Simulation summary

bare Mo(110), surface Mo atom (bonded to H and 10 Mo, and to B of the adsorbate; 0.1 Å above the adsorbate-free surface's top heavy atom; one of 3 alike) beside reacted B2H6 (split into B2H5 (on Mo) and H (on Mo)), coverage 0.89 per nm²
functional: RPBE ΔSCF on r2SCAN+rVV10 geometries
remark: its lab check passed, but had no case like this; other products may be lower
Mo 3d5/2 BE (vs. E$_F$, one-point calibration to experiment): 227.81 eV
binding energy offset of the molybdenum 3d5/2 photoemission peak from the substrate's own peak: -0.09 eV